According to PBE, a sheet of Sc2Sb2Se2STe3 (remark: doubtful: it includes the strain energy of another functional's geometry) has an E_mix (reference: Sc2Sb2Se3Te3 and Sc2Sb2S3Te3 sheets of the same type) of -3.764 meV atom⁻¹.
At the r2SCAN level, an ultrathin sheet of S2Sb2Sc2SeTe3 (remark: doubtful: it includes the strain energy of another functional's geometry) shows an E_mix (reference: Sc2Sb2Se3Te3 and Sc2Sb2S3Te3 sheets of the same type) of -8.717 meV atom⁻¹.